Compound & System & Functional & Remark & avg. ICOHP(Ge–Ge) of intact backbonds before modification (lifted surface Ge bound to 1 added H) [eV] & ICOHP averaged over the remaining back bonds to Ge after the modification step, for a lifted surface Ge bonded to 1 of the added H atoms [eV] \\
\hline
H-passivated Ge(110) slab, one H per top Ge atom, with 1.5 HCl per square nanometre adsorbed on it & 1.36 nm² surface cell & r2SCAN+rVV10 & a rebuilt layer, which a real surface needn't reach; from a provisional projection & -5.32 & -5.33 \\